Task: estimate the DFT-r2SCAN result for an O atom (bonded to 3 Ga at 1.84 to 2.03 Å) (the higher in coupling of 2 such) in amorphous In-Ga oxide (In:Ga = 1:5) (defect-free, quenched sample 3) (remark: such values missed their lab check; a learned potential made the glass).
Answer: quadrupole coupling C_Q of ¹⁷O 5.35 MHz and field-gradient asymmetry η 0.13

Task: estimate the ωB97X-D3(BJ) result for the ligand-exchange pathway from MoO2Cl2 + SiF4 to MoO2ClF + SiClF3 in the gas phase.
Answer: Mo-Cl distance (reacting bond in the first reactant) 2.24 Å, Mo-Cl Mayer bond order (reacting bond in the first reactant) 1.00, Hirshfeld charge on the Mo in the first reactant 0.89 e, Si-F distance (reacting bond in the second reactant) 1.57 Å, Si-F Mayer bond order (reacting bond in the second reactant) 1.20 and Hirshfeld charge on the Si in the second reactant 0.69 e

Q: What does DFT-PBEsol give for substitutional P (Ta site) at the mixed-character 1/2⟨111⟩ dislocation with 71° between line and Burgers vector in cubic Ta (tantalum) [Im-3m, no. 229] (1/2⟨111⟩(110) slip system, dislocation line along ⟨111⟩, one defect every 8.5 Å along the dislocation)?
A: The distance from P to its nearest atom (at the core) is 2.47 Å, the Löwdin charge of P (at the core) is -0.08 e, the distance of its best site from the core's centre is 1.4 Å and the excess Voronoi volume of its best site in the clean core is -4.4 %.

Task: estimate the r2SCAN on HSE06 geometries result for N_i in bixbyite indium oxide [Ia-3, no. 206] (charge +2, spin 1/2, about C1 symmetry, nucleus: N with 2 O at 1.34 Å and 1 In at 2.29 Å, part of the defect and with the most spin).
Answer: quadrupole coupling eQVzz/h of ¹⁴N 4.86 MHz and net spin on the atom (in its Voronoi cell) 0.630 electrons

Task: estimate the rev-vdW-DF2 result for the reaction AlH(CH3)2* → AlH(CH3)* + CH3* on Al/Sc-terminated Al3Sc(111) precovered with 8.6 Cl per nm² (1.16 nm² cell) (remark: this method missed its lab check on clean surfaces' barriers; any barrier to entering the layer is left out).
Answer: energy of the transition state relative to the gas-phase reactant -0.13 eV

Task: estimate the rev-vdW-DF2 result for the band of the symmetric N-C stretch of CH3 bonded to N (the lower in wavenumber of 2 such; one mode per cell) at the reacting site after the step Hf-O-H* + SiH(NMe2)3 → Hf-O-SiH(NMe2)2* + HNMe2 (earlier: HfCl4 binds at O-H and loses Cl as HCl, then H2O replaces the grafted group's Cl with OH, releasing HCl (three times)) on hydroxylated α-cristobalite SiO2(101) (single silanols, 4.9 OH/nm²) (simulation cell of 1.6 nm²) (remark: not checked against measurements; the product may have lower forms).
Answer: infrared intensity (per cell, field normal to the surface) 0.0 km/mol

Task: estimate the HSE06 on r2SCAN geometries result for a Ga atom (bonded to 5 O at 1.90 to 2.00 Å) in amorphous-phase Ga2O3 (quenched, defect-free, sample ID 7) (remark: such values missed their lab check; a learned potential made the glass).
Answer: quadrupole coupling C_Q of ⁷¹Ga 18.3 MHz

Q: What does DFT-r2SCAN give for Zn occupying a Ni site at the coincidence-site-lattice Σ9 (221)[1-10] symmetric tilt boundary in CsCl-type NiAl (areal solute density 1/0.74 nm⁻²) (remark: not checked against measurements)?
A: The segregation energy from a substitutional site in bulk NiAl (negative if bound) (most stable site) is -0.81 eV.

Task: estimate the r2SCAN+rVV10 result for the reaction Co* + 2 Cl* + 2 CH3OH(g) → Co(OCH3)2(g) + 2 HCl(g) at the added Co atom (originally bonded to 4 Cl) on CoCl2(10-14) with a single CoCl2 unit added (cell area 1.49 nm²) (remark: this method missed its lab check on which materials etch).
Answer: overall reaction energy per atom removed 2.85 eV

Task: estimate the DFT-r2SCAN result for an O atom (bonded to 2 In and 1 Ga; 2.58 Å from the defect) at an O vacancy with one H 4.4 Å away (charge -1; as H on metal; the missing O was bonded to 3 In; the metals nearest to the vacant site are In at 1.5 Å, In at 2.2 Å, Ga at 2.5 Å, In at 2.7 Å and In at 3.5 Å) in amorphous In-Ga-Zn oxide (In:Ga:Zn = 3:1:2) (remark: such values missed their lab check; a learned potential made the glass; it may ionize in a larger cell; metals trap two of the electrons, and in HSE06 such forms are almost never as stable as charge +1; includes a lasting rearrangement of the glass).
Answer: quadrupole coupling C_Q of ¹⁷O 6.20 MHz and field-gradient asymmetry η 0.69

Q: What does DFT-HSE06 give for As_In near the interface of HfO2 on InAs(001) with In termination (in InAs, 0.9 Å from HfO2/InAs interface 2, lower cation-terminated InAs(001) face, site coordinated by 2 As and 2 O) (remark: one site in one model; this method missed its lab check)?
A: The effective correlation energy U (charge +1) is -0.26 eV.

Task: estimate the DFT-r2SCAN result for interstitial H in zinc-blende ZnSe [F-43m] (net spin 1 μB at charge 0 and 0 μB at charge -1) (remark: one charge is never the lowest (negative U); this method missed its lab check).
Answer: transition level above valence band (0/-1) 0.83 eV and transition level below conduction band (0/-1) 1.05 eV

Q: What does PBE0-D3(BJ)//ωB97X-D3(BJ) give for the gas-phase dissociation La(NMe2)3 → La(NMe2)2 + NMe2 (remark: not checked against measurements)?
A: The bond dissociation energy at 0 K is 3.25 eV.

Q: What does DFT-r2SCAN give for the S-for-Si substitution at the coincidence interface of O-terminated α-quartz SiO2(0001) on tetragonal MoSi2(110) (one impurity atom per 1.59 nm², near-coincidence match of 9:7 surface cells, in-plane rotation 19°, misfit accommodated by straining SiO2 4.4% and 4%) (remark: not checked against measurements; an idealized interface, with no sites tried inside the SiO2; the partner has distorted; the conductor would break within itself first; the fracture surfaces are metastable; the bare oxygen-rich face may have a lower form)?
A: The free-surface segregation energy from a substitutional site in bulk MoSi2 (negative if bound) (solute on the MoSi2 fracture surface) is -3.91 eV.

Q: What does HSE06 ΔSCF give for an O atom (bonded to 2 Si at 1.61 to 1.63 Å with an angle of 136°; 3.3 Å from the defect's centre; 1.4 Å into the amorphous SiO2 from the interface) at a Ge dangling bond (backed by two Si and one Ge) (charge 0; spin moment 1 μB; 0.9 Å into the Si0.5Ge0.5 from the interface) in a stack of SiO2/Si0.5Ge0.5(001) stack (unstrained substrate) (remark: atoms' shifts narrowly missed their lab check; one small model of the interface; the alloy is an ordered stand-in; the mean of any spin-split line)?
A: The core-level O 1s binding-energy shift (relative to the same atom without the defect) is -0.04 eV.

Task: estimate the DFT-r2SCAN result for a Zn atom (bonded to 5 O and 1 H; to 6 O without the defect; 2.05 Å from the defect) at interstitial H (charge -1; as H on metal; nearest metals Ga at 1.6 Å, Zn at 2.0 Å, Ga at 3.1 Å, Zn at 3.1 Å and Zn at 3.2 Å) in amorphous ternary oxide containing gallium and zinc in a mole ratio of 5 to 1 (remark: such values missed their lab check; a learned potential made the glass; usually not the lowest form at this charge; includes a lasting rearrangement of the glass).
Answer: quadrupole coupling C_Q of ⁶⁷Zn -14.3 MHz and field-gradient asymmetry η 0.85

Task: estimate the PBEsol on HSE06 geometries result for Rh_Si in beta-silicon nitride (charge -1, spin 1, about C1 symmetry, nucleus: Si with 4 N at 1.66 to 1.75 Å, 3.07 Å from the atom with the most spin).
Answer: net spin on the atom (in its Voronoi cell) 0.015 electrons

Task: estimate the r2SCAN molecular dynamics result for the recoil ejection of Cu from the surface of Cu(100), with half a layer of Cl in fourfold hollows (c(2×2)) (single MD trajectory, 6.634 eV outward normal recoil of Cu (8 Cu-Cu, 2 Cu-Cl surface bonds, depth 1.66 Å below the top atom), cell area 1.01 nm², 0 K).
Answer: gain in potential energy (at 102.3 fs) 3.47 eV, gain in potential energy (at 126.29 fs) 3.48 eV, gain in potential energy (at 155.21 fs) 4.74 eV and gain in potential energy (at 181.21 fs) 4.86 eV

Q: What does r2SCAN on HSE06 geometries give for Tc_Zr in monoclinic zirconia [P2_1/c, no. 14] (charge +1, spin 1, about C1 symmetry, nucleus: Zr with 7 O at 2.04 to 2.28 Å, 3.43 Å from the atom with the most spin)?
A: The net spin on the atom (in its Voronoi cell) is 0.005 electrons.

Task: estimate the harmonic transition-state theory on rev-vdW-DF2 result for the elementary step MoO2Cl2* → MoO2Cl* + Cl* on CO-covered Mo(110) with 7.1 preadsorbed CO per nm² (A = 1.12 nm²) (remark: this method missed its lab check on clean surfaces' barriers; it may split as it lands; may be too fast, as any rise to the separated fragments isn't counted).
Answer: log10 of the forward rate constant in s⁻¹ (200 °C) 11.6, log10 of the forward rate constant in s⁻¹ (300 °C) 11.8 and log10 of the forward rate constant in s⁻¹ (400 °C) 11.9

Q: What does DFT-r2SCAN give for an O atom (bonded to 4 In; 2.47 Å from the defect) at interstitial H (charge +1; as a hydroxyl; nearest metals In at 2.4 Å, In at 2.6 Å, In at 2.6 Å, In at 2.8 Å and In at 2.9 Å) in amorphous In-Ga oxide (In:Ga = 3:1) (remark: not checked against measurements; a learned potential made the glass; without the cell's charged background, about 0.2 eV higher per unit of positive charge; with the core hole its sign may differ)?
A: The initial-state O 1s binding-energy shift (relative to its element's mean in the defect-free film) is -0.03 eV and the initial-state O 1s binding-energy shift (relative to the same atom without the defect) is -0.04 eV.

Q: What does DFT-r2SCAN give for Hf0.5Zr0.5O2:(Y,F) in the polar Pca2₁ phase, 3.12% cation-site Y and 1.56% anion-site F (σ = 0, single SQS configuration, Zr16Hf15YO63F) (remark: not checked against measurements)?
A: The Hill bulk modulus is 211 GPa and the Hill shear modulus is 110 GPa.

Q: What does DFT-HSE06 give for a Ni_i-N_Si pair in diamond cubic silicon [Fd-3m, no. 227] (total magnetic moment 0 μB for q = +1 and 1 μB for q = 0, metastable configuration at q = 0)?
A: The transition level above valence band (+1/0) is 0.39 eV and the transition level below conduction band (+1/0) is 0.75 eV.

Task: estimate the rev-vdW-DF2//r2SCAN+rVV10 result for the reaction Zn* + 2 Cl* + 2 pyridine(g) → Zn vacancy + ZnCl2(py)2(g) (py = pyridine) at a top Zn atom (originally bonded to 4 Cl) on δ-phase ZnCl2(100) (cell area 1.82 nm²) (remark: not checked against measurements).
Answer: overall reaction energy per atom removed 0.33 eV